First-principles data

With r²SCAN+rVV10 shifted to the HSE06 gap, we obtain for orthorhombic K₃FeAs₂ (Ibam) a refractive index at long wavelengths of 2.66, an electronic permittivity of 7.08, a refractive index at 589 nm of 3.07, a birefringence at long wavelengths of 0.294, a birefringence at 589 nm of 0.460 and an onset of direct absorption at 1 per μm of 1.50 eV.

With r²SCAN+U shifted to the HSE06 gap, we obtain for monoclinic Sr₂FeF₆ (P2₁/c) a refractive index at long wavelengths of 1.49, an electronic permittivity of 2.23, a refractive index at 589 nm of 1.50, a birefringence at long wavelengths of 0.019, a birefringence at 589 nm of 0.019 and a Abbe number of 82.

In the lab, KCdF3 (Pnma) shows a refractive index of 1.46 (at 589 nm). Calculations on orthorhombic perovskite KCdF₃ with r²SCAN shifted to the HSE06 gap yield a refractive index at long wavelengths of 1.48, an electronic permittivity of 2.19, a refractive index at 589 nm of 1.49, a birefringence at long wavelengths of 0.001, a birefringence at 589 nm of 0.001 and a Abbe number of 73.

With r²SCAN+U+rVV10 shifted to the HSE06 gap, we obtain for trigonal FeNpBr₆ (P3̄1m) a refractive index at long wavelengths of 1.99, an electronic permittivity of 3.95, a refractive index at 589 nm of 2.07, a birefringence at long wavelengths of 0.156, a birefringence at 589 nm of 0.203 and a Abbe number of 14.